As2CuGd2O2Zn (space group P-4m2) | r2SCAN | formation energy: -1.94 eV per atom
B4LaNb (space group P6/mmm) | r2SCAN | states at the Fermi level: 0.16 per eV per atom
RhIrPt2 (space group P4mm) | r2SCAN | interband ε2 (3 eV): 14 | interband ε2 (5 eV): 4.2
Ba3IrC4 (space group C2/m) | r2SCAN | nearest neighbours (C–C): 1.29 Å | nearest neighbours (Ir–C): 1.97 Å | nearest neighbours (Ba–C): 2.91 Å
CuGdRaS3 (space group Cmcm) | r2SCAN | energy above hull: 0.0 meV/atom | cohesive energy: 4.96 eV/atom | density: 6.17 g/cm³ | formation energy with spin-orbit coupling: -1.921 eV/atom
K2ZrS4 (space group Pbca) | r²SCAN with spin–orbit coupling | valence spin splitting: 0.00 meV | valence spin splitting coefficient α: 0.00 eV Å | conduction spin splitting: 0.00 meV | conduction spin splitting coefficient α: 0.00 eV Å
Al3Li4Zn (space group P-4m2) | r2SCAN | nearest neighbours (Li–Li): 2.66 Å | nearest neighbours (Li–Zn): 2.66 Å | nearest neighbours (Li–Al): 2.68 Å | nearest neighbours (Al–Al): 2.73 Å
OSn2Sr2Y2 (space group I4/mmm) | r2SCAN | interband ε2 (0.5 eV): 14 | interband ε2 (0.75 eV): 14 | interband ε2 (1 eV): 10 | interband ε2 (1.25 eV): 10 | interband ε2 (1.5 eV): 12 | interband ε2 (2 eV): 9.5